MnCo₄ [I4/m]
functional: SevenNet-0 (machine-learned potential)
heat of formation: 0.01 eV atom⁻¹

Hf₆PtBi [Pm3̄], neutral bismuth vacancy, periodic cell with 32 atoms
functional: r²SCAN
mean outward relaxation of the nearest neighbours around the defect: -0.034 angstrom
displacement d_max of the most displaced host atom: 0.037 angstrom

Ba₂SrIn₂As₄ [C2/m], (010) face, 8.7 Å slab
functional: GGA-PBEsol
remark: doubtful: the gap is so narrow that the bands may be crossed or inverted
theoretical E_gap: 0.02 eV

Cd₃HgSeS₃ [Amm2]
functional: PET-OMat-S (machine-learned potential)
bulk elastic modulus: 50 GPa

ordered Hf₀.₅Zr₀.₅S₃ [Pm]
functional: rev-vdW-DF2
hole effective mass (harmonic mean over directions): 0.673 m_e
GH: 25.81 GPa
E_Hill: 64.48 GPa
formation energy referenced to the P21/m phases of HfS₃ and ZrS₃: 0.438 meV/atom
Poisson's ratio (Hill): 0.249

HgGa₄P₄Se [R3m], (112̄0) face, 5.8 Å slab
functional: GGA-PBEsol
theoretical minimum direct band gap: 0.702 eV

ordered Mg₀.₇₅Zn₀.₂₅Pt [C2/m]
functional: HSE
near-Fermi-level density of states (DOS, window half-width ≈ 0.4 eV): 0.196 states/eV per atom

CdZn₃S₂Se₂ [R3m]
functional: HSE
theoretical largest gap near EF: 2.368 eV
theoretical E_LUMO − E_HOMO: 2.368 eV

Hg₄SSeTe₂ [I4̄2m], neutral tellurium vacancy, periodic cell with 32 atoms
functional: HISS
theoretical largest gap near EF: 0.660 eV
theoretical E_LUMO − E_HOMO: 0.660 eV

Ca₄S₃ [R3̄m], (112̄0) face, 9.9 Å slab
functional: v2-sregTM
near-Fermi-level density of states (DOS, window half-width ≈ 0.2 eV): 0.367 states/eV per atom

Ag₂SnSe₃ [Cm], neutral selenium vacancy (next to 3 Ag and 1 Sn), 36-atom supercell, referenced to the pure elements
functional: r²SCAN
energy of formation: 1.12 eV

Zr₂Ag₂InSn₃ [Fmmm]
functional: MS-PBEl
remark: doubtful: it includes the strain energy of another functional's geometry
heat of formation: -0.33 eV atom⁻¹